Calculated properties

formula	space group	method	shortest center-to-vertex distance in the S coordination polyhedron [angstrom]	d$_{max}$ from S to its first coordination shell [angstrom]
Ge$_{4}$SSe$_{2}$Te	#10	r²SCAN	2.784	2.795